| Formula | Case | Method | Remark | Result |
|---|---|---|---|---|
| non-crystalline HfO2 with 6.7 surface OH groups per square nanometer | reaction O-H* + Hf(NMe2)4 → O-Hf(NMe2)3* + HNMe2 (Hf(NMe2)4 = tetrakis(dimethylamido)hafnium) at a full inhibitor layer of HCOOH (bound by HCOOH + OH* → CHO2* + H2O; 6.7 per nm²), less one molecule per cell,, supercell area 1.19 nm², p_gas = 10 Pa | transition-state theory on ωB97M-V//r2SCAN+rVV10 | not checked against measurements; a lower path may exist; an unconfirmed saddle; one patch of a glass that a learned potential made; other bonds change too; the inhibitors move aside, over an unknown barrier; with estimated vibrations | Arrhenius activation energy referenced to the adsorbed state at 250 °C 0.17 eV; log10 of the surface reaction rate constant relative to the adsorbed state, k in s⁻¹, T = 250 °C 11.5; base-10 logarithm of the reverse rate coefficient in s⁻¹ at 250 °C 9.3; log10 of the fraction of impinging molecules that react at 250 °C -0.4 |
| clean (100) surface of TiN | reaction [C4H9S]* + CCTBA → [C4H9S]Co2(CO)5(C6H10)* + CO (CCTBA = dicobalt hexacarbonyl tert-butylacetylene) at a full inhibitor layer of butanethiol (bound by BuSH → C4H9S* + ½ H2; 5.6 per nm²), supercell area 1.78 nm², p_gas = 10 Pa | transition-state theory on rev-vdW-DF2//r2SCAN+rVV10 | not checked against measurements; from a constrained structure, not a true saddle; its electronic state is in doubt; the reference layer relaxed to a lower form; with estimated vibrations | Arrhenius activation energy referenced to the adsorbed state at 250 °C 6.59 eV; log10 of the surface reaction rate constant relative to the adsorbed state, k in s⁻¹, T = 250 °C -50.6 |
| bare ruthenium(0001) | reaction HfCl4 → HfCl3* + Cl* at a full inhibitor layer of 1,3-diisopropylimidazol-2-ylidene (bound by IiPr → C9H15N2* + ½ H2; 1.9 per nm²), supercell area 1.57 nm², p_gas = 10 Pa | transition-state theory on rev-vdW-DF2//r2SCAN+rVV10 | not checked against measurements; an unconfirmed saddle; the inhibitors move aside, over an unknown barrier; with estimated vibrations | Arrhenius activation energy referenced to the adsorbed state at 250 °C 1.47 eV; log10 of the surface reaction rate constant relative to the adsorbed state, k in s⁻¹, T = 250 °C -2.2; base-10 logarithm of the reverse rate coefficient in s⁻¹ at 250 °C -2.0; log10 of the fraction of impinging molecules that react at 250 °C -15.7 |
| α-cristobalite SiO2(101) surface with a single-silanol density of 4.9 nm⁻² | reaction O-H* + Ru(tmm)(CO)3 → O-Ru(CO)3(tmm·H)* (Ru(tmm)(CO)3 = tricarbonyl(trimethylenemethane)ruthenium) at a full inhibitor layer of (dimethylamino)trimethylsilane (bound by SiMe3(NMe2) + H* → SiC3H9* + C2H7N; 2.5 per nm²), less one molecule per cell,, supercell area 1.63 nm², p_gas = 10 Pa | transition-state theory on rev-vdW-DF2//r2SCAN+rVV10 | not checked against measurements; with estimated vibrations | Arrhenius activation energy referenced to the adsorbed state at 250 °C 1.15 eV; log10 of the surface reaction rate constant relative to the adsorbed state, k in s⁻¹, T = 250 °C 1.0; base-10 logarithm of the reverse rate coefficient in s⁻¹ at 250 °C 3.5; log10 of the one-way (forward) rate per site in s⁻¹ at 250 °C, with no reverse reaction -7.4 |
| bare tungsten(110) | reaction W(CO)6 → W(CO)5* + CO* at a full inhibitor layer of aniline (bound by aniline → C6H6N* + ½ H2; 2.7 per nm²), less one molecule per cell,, supercell area 1.48 nm², p_gas = 10 Pa | transition-state theory on optB88-vdW//r2SCAN+rVV10 | not checked against measurements; from a constrained structure, not a true saddle; the top may be a constrained point on the way into the layer; with estimated vibrations | Arrhenius activation energy referenced to the adsorbed state at 250 °C 0.36 eV; log10 of the surface reaction rate constant relative to the adsorbed state, k in s⁻¹, T = 250 °C 13.0; log10 of the fraction of impinging molecules that react at 250 °C -0.5 |
| Cu(100), with half a layer of Cl in fourfold hollows (c(2×2)) | reaction Ru(tmm)(CO)3 → Ru(tmm)(CO)2* + CO* (and then CO leaves to the gas; Ru(tmm)(CO)3 = tricarbonyl(trimethylenemethane)ruthenium), 1.01 nm² cell, gas at 10 Pa | transition-state theory on r2SCAN+rVV10 | this method missed its lab check on sticking probabilities; a higher saddle may lie on the way | Arrhenius activation energy referenced to the adsorbed state at 250 °C 2.16 eV; base-10 logarithm of the Arrhenius A factor for reaction from the adsorbed precursor state in s⁻¹ at 250 °C 13.1; log10 of the surface reaction rate constant relative to the adsorbed state, k in s⁻¹, T = 250 °C -7.8; base-10 logarithm of the reverse rate coefficient in s⁻¹ at 250 °C 6.0; log10 of the fraction of impinging molecules that react at 250 °C -21.1 |
| β-Si3N4(0001) with 6.0 OH and 6.0 NH per nm², carrying the product of Mo(cht)(CO)3 → Mo(cht)(CO)2* + CO | reaction Mo(cht)(CO)2* + H2 → Mo(cht)(CO)2(H2) (which leaves the surface), supercell area 1.50 nm², p_gas = 10 Pa | transition-state theory on HSE06-D3(BJ)//r2SCAN+rVV10 | not checked against measurements; the precursor's own reaction is doubtful; the slab has a lower form | Arrhenius activation energy referenced to the adsorbed state at 250 °C 0.66 eV; log10 of the surface reaction rate constant relative to the adsorbed state, k in s⁻¹, T = 250 °C 5.1; base-10 logarithm of the reverse rate coefficient in s⁻¹ at 250 °C 8.0; Arrhenius-form activation energy for release of the gaseous product from the surface at 250 °C 0.58 eV; 250 °C desorption rate constant of the gaseous product, as log10(k/s⁻¹) 12.2; log10 of the fraction of impinging molecules that react at 250 °C -7.6 |
| Cu2O(100) with 5.6 bridging OH per nm² (a model of copper's native oxide), carrying the product of Mo(C6H6)2 → C12H11Mo* + H* (by C-H scission) | reaction Mo(C6H6)(C6H5)* + H2 → Mo(C6H5)(H2)* + C6H6 (with the co-reactant's H-H bond parted), supercell area 1.43 nm², p_gas = 10 Pa | transition-state theory on optB88-vdW//r2SCAN+rVV10 | not checked against measurements; a higher saddle may lie on the way; a lower path may exist; an approximate top, which may be no true saddle; an unconfirmed saddle; the precursor's own reaction is doubtful; with estimated vibrations | Arrhenius activation energy referenced to the adsorbed state at 250 °C 1.42 eV; log10 of the surface reaction rate constant relative to the adsorbed state, k in s⁻¹, T = 250 °C -1.5; log10 of the fraction of impinging molecules that react at 250 °C -14.4 |